DFT results

At the OFR2 level, Cs$_{3}$Te$_{2}$Se$_{2}$ (110) [P$\bar{1}$] (film 13.1 angstroms in thickness) shows a density of states within about 0.2 eV of the Fermi energy of 0.271 states/eV per atom.

According to mBEEF, InPd$_{7}$Ge$_{2}$ [I4/mmm] has a density of states within about 0.2 eV of the Fermi energy of 0.289 states/eV per atom.

At the r²SCAN+D3(BJ) level, an ultrathin sheet of MoTaSe$_{3}$Te [Cm] (thickness of 2 layers) shows a density of states within about 0.2 eV of the Fermi energy of 0.234 states/eV per atom.

According to r²SCAN+SOC, the (101) surface of Nb2Cu [I4/mcm] (9.5 Å film) has a density of states within about 0.2 eV of the Fermi energy of 1.077 states/eV per atom.

At the BEEF-vdW level, In$_{8}$Au [I4/mmm] shows a density of states within about 0.2 eV of the Fermi energy of 0.439 states/eV per atom.

At the DFT-HSE06 level, Zn$_{9}$Hf$_{2}$Sc (100) [C2/m] (film 12.5 angstroms in thickness) shows a density of states within about 0.2 eV of the Fermi energy of 0.433 states/eV per atom.

According to HISS, MnCr$_{2}$ (10$\bar{1}$1) [P$\bar{3}$m1] (film 9.9 angstroms in thickness) has a density of states within about 0.2 eV of the Fermi energy of 0.699 states/eV per atom.

According to DFT-r2SCAN, Ni$_{2}$PdTi$_{3}$ [P4/mmm] has a density of states within about 0.2 eV of the Fermi energy of 1.314 states/eV per atom.

At the rev-vdW-DF2 level, a sheet of WMo2O8 [P-3m1] (1 layer) shows a density of states within about 0.2 eV of the Fermi energy of 0.258 states/eV per atom.

At the MS-B86bl level, BiCoZr$_{3}$ (100) [P2$_{1}$/m] (film 13.5 angstroms in thickness) shows a density of states within about 0.2 eV of the Fermi energy of 0.943 states/eV per atom.

At the SCAN+rVV10 level, PdNb (101) [P4/mmm] (film 11.5 angstroms in thickness) shows a density of states within about 0.2 eV of the Fermi energy of 0.962 states/eV per atom.

At the vdW-DF-cx level, AgW$_{6}$ (10$\bar{1}$1) [R$\bar{3}$] (film 7.8 angstroms in thickness) shows a density of states within about 0.2 eV of the Fermi energy of 0.864 states/eV per atom.

At the HSE12s level, the (100) surface of Ni8Sb [I4/mmm] (11.3 Å film) shows a density of states within about 0.2 eV of the Fermi energy of 0.201 states/eV per atom, a spin polarization ratio near the Fermi energy of -6.11 % and a maximum local spin moment of 0.968 μB.

According to HISS, Cu$_{7}$Pd$_{2}$ (11$\bar{2}$0) [P$\bar{3}$1m] (film 6.8 angstroms in thickness) has a density of states within about 0.2 eV of the Fermi energy of 0.262 states/eV per atom.

According to HISS, the (101) surface of Fe2Al [I4/mmm] (13.6 Å film) has a density of states within about 0.2 eV of the Fermi energy of 0.232 states/eV per atom, a spin polarization ratio near the Fermi energy of 10.50 % and a maximum local spin moment of 3.051 μB.

According to DFT-PBEsol, NiPt$_{3}$Fe$_{2}$ (110) [P4/mmm] (film 7.6 angstroms in thickness) has a density of states within about 0.2 eV of the Fermi energy of 1.236 states/eV per atom, a spin polarization ratio near the Fermi energy of -49.36 % and a maximum local spin moment of 3.137 μB.

At the DFT-r2SCAN level, RuI3 [P-31m] shows a density of states within about 0.2 eV of the Fermi energy of 0.812 states/eV per atom, a spin polarization ratio near the Fermi energy of -75.79 % and a maximum local spin moment of 0.638 μB.

At the BEEF-vdW level, Ga$_{5}$NiSc$_{6}$ (010) [Cmmm] (film 6.9 angstroms in thickness) shows a density of states within about 0.2 eV of the Fermi energy of 0.930 states/eV per atom.

According to DFT-r2SCAN, La$_{3}$Sb$_{2}$S (10$\bar{1}$0) [P$\bar{3}$m1] (film 7.7 angstroms in thickness) has a density of states within about 0.2 eV of the Fermi energy of 0.620 states/eV per atom.

At the SOGGA level, AgF$_{3}$ (001) [Pnma] (film 8.4 angstroms in thickness) shows a density of states within about 0.2 eV of the Fermi energy of 0.353 states/eV per atom.

According to DFT-PBEsol, Cu$_{2}$Ag$_{3}$ [I4/mmm] has a density of states within about 0.2 eV of the Fermi energy of 0.286 states/eV per atom, a G$_{VRH}$ of 38.61 GPa, an isotropic Young's modulus in the Voigt–Reuss–Hill (VRH) scheme of 105.7 GPa, an elastic constant C$_{11}$ of 189.6 GPa, an elastic constant C$_{12}$ of 89.55 GPa and an elastic constant C$_{13}$ of 124.2 GPa.

At the DFT-HSE06 level, the (100) surface of Mg5Zr4 [I4/mmm] (9.8 Å film) (remark: doubtful) shows a density of states within about 0.2 eV of the Fermi energy of 0.494 states/eV per atom.

According to DFT-PBEsol, Ni$_{2}$CeSi$_{2}$ (100) [I4/mmm] (film 8.0 angstroms in thickness) has a density of states within about 0.2 eV of the Fermi energy of 1.611 states/eV per atom, a spin polarization ratio near the Fermi energy of 39.49 % and a maximum local spin moment of 0.713 μB.

At the DFT-r2SCAN level, the (010) surface of Ca3Pd2Sn3 [C2/m] (11.5 Å film) shows a density of states within about 0.2 eV of the Fermi energy of 0.550 states/eV per atom.

At the DFT-PBEsol level, Au$_{2}$ScY$_{2}$ [P4/mbm] shows a density of states within about 0.2 eV of the Fermi energy of 1.399 states/eV per atom, an elastic constant C$_{11}$ of 92.99 GPa, an elastic constant C$_{12}$ of 98.42 GPa, an elastic constant C$_{13}$ of 72.67 GPa, an elastic constant C$_{33}$ of 104.0 GPa and an elastic constant C$_{44}$ of 28.91 GPa.

At the DFT-PBEsol level, AlNiGd (10$\bar{1}$0) [P$\bar{6}$2m] (film 17.7 angstroms in thickness) shows a density of states within about 0.2 eV of the Fermi energy of 0.850 states/eV per atom, a spin polarization ratio near the Fermi energy of 2.23 % and a maximum local spin moment of 7.037 μB.

According to DFT-PBEsol, RuMo$_{2}$V$_{3}$ [P4/mmm] has a density of states within about 0.2 eV of the Fermi energy of 0.699 states/eV per atom.

At the AM05 level, Sn$_{2}$Au$_{2}$PdSb$_{2}$ (110) [C2/m] (film 7.9 angstroms in thickness) shows a density of states within about 0.2 eV of the Fermi energy of 0.361 states/eV per atom.

At the HSE12 level, ordered PdIn$_{0.75}$Al$_{0.25}$ [P4/mmm] shows a density of states within about 0.2 eV of the Fermi energy of 0.249 states/eV per atom.

At the DFT-r2SCAN level, Pt$_{5}$MoV$_{4}$ (110) [P4/mmm] (film 5.7 angstroms in thickness) shows a density of states within about 0.2 eV of the Fermi energy of 1.046 states/eV per atom.

At the DFT-r2SCAN level, PtMo$_{4}$Ta$_{5}$ (110) [P4/mmm] (film 4.6 angstroms in thickness) shows a density of states within about 0.2 eV of the Fermi energy of 1.002 states/eV per atom.

According to DFT-HSE06, Ru [R$\bar{3}$m] has a density of states within about 0.2 eV of the Fermi energy of 0.676 states/eV per atom and a mean Fermi speed of 6.717 10⁵ m/s.